DFT results

According to PBEsol+SOC, Ba4Pt (space group P2/m, no. 10) has an electronic DOS in a window of about ±0.2 eV centered on the Fermi energy of 0.794 states/eV per atom.
According to r2SCAN-L, Ir2ZnGa (space group P4/mmm) has an electronic DOS in a window of about ±0.2 eV centered on the Fermi energy of 0.218 states/eV per atom and a mean carrier speed at the Fermi energy of 9.946 10⁵ m/s.
At the HSE06+D3(BJ) level, H2Cl3 (space group Fdd2, no. 43) (remark: doubtful: it relaxed to a cell whose proportions differ from the given one's by over 8%) shows an electronic DOS in a window of about ±0.2 eV centered on the Fermi energy of 0.330 states/eV per atom.
At the mTASK level, InBiOTe (space group Cmme, no. 67) (pressurized to 1.5 GPa) shows an electronic DOS in a window of about ±0.2 eV centered on the Fermi energy of 0.364 states/eV per atom.
At the DFT-LDA level, Sb2Te (space group P4/nmm) shows an electronic DOS in a window of about ±0.2 eV centered on the Fermi energy of 0.462 states/eV per atom.
At the vdW-DF3-opt2 level, Zr2InN (space group R3m) shows an electronic DOS in a window of about ±0.2 eV centered on the Fermi energy of 0.459 states/eV per atom and a mean carrier speed at the Fermi energy of 3.710 10⁵ m/s.
At the HSE12s+SOC level, WZn2Ga (space group P4/mmm, no. 123) shows an electronic DOS in a window of about ±0.2 eV centered on the Fermi energy of 0.450 states/eV per atom and a mean carrier speed at the Fermi energy of 5.010 10⁵ m/s.
At the r2SCAN+rVV10 level, CaMg2Au2 (space group I4/mmm, no. 139) shows an electronic DOS in a window of about ±0.2 eV centered on the Fermi energy of 0.418 states/eV per atom.
According to rev-vdW-DF2, ScAlNAs (space group R3m, no. 160) (constrained to the GaAlNAs lattice) has an electronic DOS in a window of about ±0.2 eV centered on the Fermi energy of 0.175 states/eV per atom.
According to DFT (PBEsol), NbB4 (space group P6_3/mmc, no. 194) has an electronic DOS in a window of about ±0.2 eV centered on the Fermi energy of 0.294 states/eV per atom.
At the vdW-DF-cx level, Mg4IrCu (space group I422, no. 97) (pressurized to 7.5 GPa) shows an electronic DOS in a window of about ±0.2 eV centered on the Fermi energy of 0.213 states/eV per atom.
According to r2SCAN-L, Au3Al (space group P-6m2, no. 187) has an electronic DOS in a window of about ±0.2 eV centered on the Fermi energy of 0.244 states/eV per atom and a mean carrier speed at the Fermi energy of 8.074 10⁵ m/s.
At the mTASK level, Ba2Zn3 (space group P-3m1) shows an electronic DOS in a window of about ±0.2 eV centered on the Fermi energy of 0.539 states/eV per atom.
According to WC, A15 V3Ge has an electronic DOS in a window of about ±0.2 eV centered on the Fermi energy of 1.573 states/eV per atom.
According to vdW-DF3-opt2, Ag2HgSiSe3Te (space group Cm) (+1.5% biaxial strain in the (001) plane) has an electronic DOS in a window of about ±0.2 eV centered on the Fermi energy of 0.077 states/eV per atom.
According to SCAN, fcc Ca (space group Fm-3m) has an electronic DOS in a window of about ±0.2 eV centered on the Fermi energy of 1.161 states/eV per atom, a mean carrier speed at the Fermi energy of 4.432 10⁵ m/s, an isotropically averaged Drude plasma energy of 4.618 eV and a direction-averaged resistivity scaling figure of merit (ρ_0λ) of 12.73 10⁻¹⁶ Ω m².